First-principles data

Q: What does HSE06-D3//r2SCAN+rVV10 give for HCl adsorbed on hydroxylated β-Ga2O3(010), with 5.8 terminal OH and 5.8 bridging OH per nm² (coverage 0.73 per nm², reacted: split into Cl (on Ga) and H (on O), 1 Cl-H bond opened) (remark: not checked against measurements; other products may be lower)?
A: The reactive adsorption energy from the gas (negative if exothermic) is -1.40 eV.

Q: What does RPBE-D3//r2SCAN+rVV10 give for XeF2 adsorbed on Si0.5Ge0.5(100)-(2×1), with one H on each dimer atom (coverage 0.82 per nm², reacted: split into Xe (unbound), F (on Si) and F (on Ge), 2 Xe-F bonds opened) (remark: not checked against measurements; one random arrangement of the alloy; other products may be lower)?
A: The reactive adsorption energy from the gas (negative if exothermic) is -5.43 eV.

Task: estimate the rev-vdW-DF2//r2SCAN+rVV10 result for GeCl4 adsorbed on bare anatase TiO2(101) (coverage 0.86 per nm², reacted: split into GeCl3 (on O and Ti) and Cl (on Ti), 1 Ge-Cl bond opened) (remark: not checked against measurements; other products may be lower).
Answer: reactive adsorption energy from the gas (negative if exothermic) -0.93 eV

Task: estimate the ωB97M-V//r2SCAN+rVV10 result for adsorbed XeF$_2$ on bare amorphous InGaZnO$_4$ (coverage 0.86 per nm², reacted: split into Xe (on Zn) and 2 × F (on Ga), 2 Xe-F bonds opened) (remark: not checked against measurements; one small patch, and a learned potential made the glass; other products may be lower).
Answer: reactive adsorption energy from the gas (negative if exothermic) -3.23 eV

Q: What does r2SCAN+rVV10 give for B2H6 adsorbed on fluorinated monoclinic HfO2(001), with 7.6 bridging F per nm² (coverage 0.95 per nm², reacted: 1 of its B on 1 O, 1 of its B on 1 Hf, 1 of its H on 1 Hf, rearranged, and in the adsorbate 1 B-H bond opened) (remark: not checked against measurements; one of several forms of this termination; the surface is metastable, as it has a lower form; other products may be lower)?
A: The reactive adsorption energy from the gas (negative if exothermic) is -0.89 eV.

Q: What does ωB97M-V//r2SCAN+rVV10 give for HfI$_4$ on dried a-SiO$_2$, free OH density 1.4 × 10¹⁴ cm⁻², with strained, exposed Si (coverage 0.69 per nm², reacted: its Hf on 1 O, 1 of its I on 1 Si, inserted into a surface bond, and in the surface 1 Si-O bond opened) (remark: the same calculation in r2SCAN+rVV10 missed its lab check; one small patch, and a learned potential made the glass; the surface is metastable, as it has a lower form; other products may be lower)?
A: The reactive adsorption energy from the gas (negative if exothermic) is -1.53 eV.

Q: What does HSE06-D3//r2SCAN+rVV10 give for CH$_3$/Si(100)-(2×1) with OH and H on opposite ends of each dimer and every OH on the same side of the row (coverage 0.85 per nm², reacted: CH4 (with H from the surface, unbound)) (remark: not checked against measurements; other products may be lower)?
A: The reactive adsorption energy from the gas (negative if exothermic) is -1.50 eV.

Task: estimate the rev-vdW-DF2//r2SCAN+rVV10 result for ClF$_3$ adsorbate on a bare α-Al$_2$O$_3$(0001) slab (coverage 0.73 per nm², reacted: split into F2Cl (on Al) and F (on Al), 1 Cl-F bond opened) (remark: not checked against measurements; other products may be lower).
Answer: reactive adsorption energy from the gas (negative if exothermic) -4.62 eV